1. Hf2Zr3N5 (I4/mmm), (110) surface, 9.1 Å film: DFT-r2SCAN theoretical band gap 0.00 eV
2. orthorhombic NbCrMo (Imma): DFT-PBEsol theoretical band gap 0.00 eV
3. tetragonal Ag₂Cu₅ (I4/mmm): DFT-HSE06 theoretical band gap 0.00 eV
4. Ag2GeS2Te (Imm2), (010) surface, 5.9 Å film: DFT-r2SCAN theoretical band gap 0.67 eV
5. Ti2CoIr3 (Pmn21): DFT-HSE06 (remark: doubtful: it relaxed to a cell whose proportions differ from the given one's by over 8%) theoretical band gap 0.00 eV
6. trigonal Ba₂NiF₆ (P-3m1), (10-10) slab, 9.9 Å slab: DFT-HSE06 theoretical band gap 5.43 eV
7. SrAgP (P63/mmc), (11-20) surface, 4.4 Å film: DFT-HSE06 theoretical band gap 1.03 eV
8. hexagonal In₂PAs (P-6m2), (11-20) slab, 9.7 Å slab: DFT-r2SCAN theoretical band gap 0.00 eV
9. tetragonal V₈MoW₃Ni₄ (I4/mmm): DFT-HSE06 theoretical band gap 0.00 eV
10. rhombohedral SrNbO₃ (R-3m): PBEsol+DMFT theoretical band gap 0.00 eV
11. tetragonal Ag₄SnSe₅ (I4/m), (001) slab, 8.2 Å slab: DFT (LDA) theoretical band gap 0.00 eV
12. monoclinic TiMoSeTe₃ (C2/m), freestanding sheet, 1 ML: DFT-HSE06 theoretical band gap 0.00 eV
13. monoclinic HfMoSb₄ (Cm), (010) slab, 7.2 Å slab: DFT-PBEsol theoretical band gap 0.00 eV
14. SrMgSn (Pnma), (010) surface, 7.3 Å film: HSEsol theoretical band gap 0.20 eV
15. MgYAuAg, (110)-cut slab, roughly 7 Å in thickness, outermost Ag sites occupied by Cu: DFT-PBEsol theoretical band gap 0.00 eV
16. cubic Mg₂YAg (F-43m), (110) slab, 12.4 Å slab: rev-vdW-DF2 theoretical band gap 0.00 eV